Simulation summary

* triclinic ordered Sb₂Se₀.₇₅S₂.₂₅ in P-1, interstitial zinc atom (Znᵢ): r²SCAN+rVV10, against HSE06's band edges donor ionisation energy (EC − ED) 0.71 eV, depth of the deepest CTL from the closest band edge 0.71 eV
* Bi2O2S in Pnnm, Ti on Bi's site: a hydrogen-like model (on r²SCAN's band mass) (remark: a hydrogen-like estimate) donor ionisation energy (EC − ED) 0.00 eV
* tetragonal ordered Cd₀.₅Zn₀.₅SiP₂ in I-4, zinc-site copper (Cu_{Zn}): r²SCAN, against HSE06's band edges donor ionisation energy (EC − ED) 2.00 eV, acceptor level position above Ev 0.67 eV, depth of the deepest CTL from the closest band edge 0.67 eV, defect PL peak position 1.37 eV, classical carrier capture barrier ΔEb 4.94 eV
* monoclinic SbS₂ in C2/m, antimony-site hafnium (Hf_{Sb}): r²SCAN+rVV10, against HSE06's band edges donor ionisation energy (EC − ED) 0.91 eV, acceptor level position above Ev 0.81 eV, depth of the deepest CTL from the closest band edge 0.81 eV
* orthorhombic Ti₃W₂O₁₂ in Pbcn, interstitial nickel atom (Niᵢ): r²SCAN, against HSE06's band edges donor ionisation energy (EC − ED) 0.19 eV, depth of the deepest CTL from the closest band edge 1.30 eV
* scheelite-type yttrium orthovanadate, vanadium-site rhodium (Rh_{V}): r²SCAN, against HSE06's band edges donor ionisation energy (EC − ED) 2.60 eV, acceptor level position above Ev 2.45 eV, depth of the deepest CTL from the closest band edge 1.94 eV
* orthorhombic Sr₂Si₅N₈ in Pmn2₁, interstitial lithium atom (Liᵢ): r²SCAN, against HSE06's band edges donor ionisation energy (EC − ED) 0.73 eV, depth of the deepest CTL from the closest band edge 0.73 eV
* monoclinic NdTm₃S₆ in P2₁/m, interstitial silver atom (Agᵢ): a hydrogen-like model (on r²SCAN's band mass) (remark: a hydrogen-like estimate; 4f levels left out) donor ionisation energy (EC − ED) 0.02 eV
* monoclinic Bi₂O₂(SO₄) in C2/c, bismuth-site tin (Sn_{Bi}): r²SCAN, against HSE06's band edges donor ionisation energy (EC − ED) 1.72 eV, acceptor level position above Ev 2.32 eV, depth of the deepest CTL from the closest band edge 1.72 eV
* Y2MoO6 in C2/c, interstitial S: r²SCAN, against HSE06's band edges donor ionisation energy (EC − ED) 1.38 eV, acceptor level position above Ev 2.42 eV, depth of the deepest CTL from the closest band edge 1.39 eV
* cubic ordered Mg₀.₇₅Hg₀.₂₅Te in P-43m, interstitial cadmium atom (Cdᵢ): r²SCAN+rVV10, against HSE06's band edges donor ionisation energy (EC − ED) 0.25 eV, depth of the deepest CTL from the closest band edge 0.25 eV
* rhombohedral ordered Ba₀.₅Sr₀.₅O in R-3m, interstitial silver atom (Agᵢ): r²SCAN, against HSE06's band edges donor ionisation energy (EC − ED) 0.40 eV, depth of the deepest CTL from the closest band edge 0.84 eV